Formula	Space group	Theory	Optical reflectivity R at 450 nm [%]	Optical reflectivity R at 550 nm [%]	Optical reflectivity R at 633 nm [%]	Optical reflectivity R at 650 nm [%]
Sc4RhGa3	Pmm2	r2SCAN meta-GGA	44	48	55	56
Y3TaRu4	P4/mmm	r2SCAN meta-GGA	44	45	50	52